DFT results

alpha-quartz SiO<sub>2</sub>, arsenic incorporated on the silicon sublattice, charge 0, spin 1/2, about C2 symmetry, nucleus: Si with 4 O at 1.61 to 1.63 Å, 3.13 Å from the atom with the most spin, mean of 2 alike
functional: DD-PBE0 on HSE06 geometries
remark: this charge is never the stable one
spin-up minus spin-down electron count in the atom's Voronoi cell: 0.001 electrons

c-Si, complex formed by the chromium interstitial and boron on a lattice site, charge 0, spin 5/2, about C3v symmetry, nucleus: Si with 1 B at 2.16 Å, 3 Si at 2.37 to 2.46 Å and 1 Cr at 2.59 Å, 2.59 Å from the atom with the most spin, mean of 3 alike
functional: r²SCAN on HSE06 geometries
spin-up minus spin-down electron count in the atom's Voronoi cell: 0.071 electrons

β-Si3N4 (space group P63/m), Cr on Si's site, charge -1, spin 3/2, about Cs symmetry, nucleus: Si with 4 N at 1.66 to 1.74 Å, 2.97 Å from the atom with the most spin, mean of 2 alike
functional: HSE06
spin-up minus spin-down electron count in the atom's Voronoi cell: 0.020 electrons
s-projected spin magnetization within the atom's PAW sphere: 0.002 electrons
p contribution to the site's PAW-sphere spin magnetisation: 0.005 electrons
d-projected spin magnetization within the atom's PAW sphere: 0.006 electrons

4H-SiC, iron incorporated on the silicon sublattice, 4H polytype, charge +2, spin 1, on the hexagonal site of Si, about C3v symmetry, nucleus: C with 1 Fe at 1.91 Å and 3 Si at 1.92 to 1.93 Å, 1.91 Å from the atom with the most spin, mean of 3 alike
functional: r²SCAN on HSE06 geometries
remark: may be spin-contaminated
spin-up minus spin-down electron count in the atom's Voronoi cell: -0.067 electrons

cubic Y<sub>2</sub>O<sub>3</sub> (space group Ia-3), oxygen divacancy, charge -1, spin 1/2, about C2 symmetry, nucleus: Y with 5 O at 2.28 to 2.31 Å, 3.96 Å from the atom with the most spin, mean of 2 alike
functional: HSE06
spin-up minus spin-down electron count in the atom's Voronoi cell: 0.102 electrons
s-projected spin magnetization within the atom's PAW sphere: 0.008 electrons
p contribution to the site's PAW-sphere spin magnetisation: 0.013 electrons
d-projected spin magnetization within the atom's PAW sphere: 0.037 electrons

hafnon (HfSiO<sub>4</sub>), silicon vacancy, charge -3, spin 1/2, about Cs symmetry, nucleus: Hf with 8 O at 1.91 to 2.35 Å, 4.5 Å from the atom with the most spin
functional: PBEsol on HSE06 geometries
remark: this charge is never the stable one
spin-up minus spin-down electron count in the atom's Voronoi cell: 0.003 electrons

monoclinic HfZrO<sub>4</sub> (space group Pc), complex formed by an oxygen vacancy and aluminum incorporated on the hafnium sublattice, polar orthorhombic phase, Hf and Zr in alternate (001) planes, charge 0, spin 1/2, on the O site with 2 Hf and 2 Zr at a mean 2.19 Å, about C1 symmetry, nucleus: Zr with 6 O at 2.03 to 2.26 Å, 3.52 Å from the atom with the most spin
functional: HSE06
spin-up minus spin-down electron count in the atom's Voronoi cell: 0.241 electrons
s-projected spin magnetization within the atom's PAW sphere: 0.019 electrons
p contribution to the site's PAW-sphere spin magnetisation: 0.007 electrons
d-projected spin magnetization within the atom's PAW sphere: 0.093 electrons
f-electron spin density integrated over the atomic PAW sphere: 0.001 electrons

monoclinic HfO2 (space group P21/c), F on O's site next to interstitial F, charge +1, spin 1/2, on the O site with 3 Hf at a mean 2.08 Å, about C1 symmetry, nucleus: F with 3 Hf at 2.15 to 2.43 Å and 1 F at 2.29 Å, part of the defect, 3.69 Å from the atom with the most spin
functional: r²SCAN on HSE06 geometries
remark: a lower, rearranged state exists
spin-up minus spin-down electron count in the atom's Voronoi cell: 0.001 electrons

zinc-blende SiGe (space group F-43m), complex formed by the hydrogen interstitial and a silicon vacancy, an ordered alloy, charge -2, spin 1/2, about Cs symmetry, nucleus: Si with 4 Ge at 2.40 to 2.42 Å, 6.3 Å from the atom with the most spin, mean of 2 alike
functional: PBEsol on HSE06 geometries
spin-up minus spin-down electron count in the atom's Voronoi cell: 0.015 electrons

sinoite (Si<sub>2</sub>N<sub>2</sub>O), silicon vacancy, charge -1, spin 1/2, about C1 symmetry, nucleus: Si with 1 O at 1.63 Å and 3 N at 1.71 to 1.74 Å, 1.71 Å from the atom with the most spin, the higher in isotropic coupling's size of 2 such
functional: HSE06
remark: this charge is never the stable one
spin-up minus spin-down electron count in the atom's Voronoi cell: 0.004 electrons
s-projected spin magnetization within the atom's PAW sphere: -0.004 electrons
p contribution to the site's PAW-sphere spin magnetisation: -0.007 electrons
d-projected spin magnetization within the atom's PAW sphere: 0.007 electrons

zinc-blende InP, phosphorus self-interstitial, charge +2, spin 1/2, about C3v symmetry, nucleus: In with 4 P at 2.53 to 2.75 Å, 5.04 Å from the atom with the most spin, mean of 3 alike
functional: PBEsol on HSE06 geometries
remark: this charge is never the stable one
spin-up minus spin-down electron count in the atom's Voronoi cell: 0.006 electrons

wurtzite GaN (space group P63mc), Mn on Ga's site, charge 0, spin 2, about C3v symmetry, nucleus: Ga with 4 N at 1.93 to 1.96 Å, 3.19 Å from the atom with the most spin, mean of 6 alike
functional: r²SCAN on HSE06 geometries
spin-up minus spin-down electron count in the atom's Voronoi cell: 0.012 electrons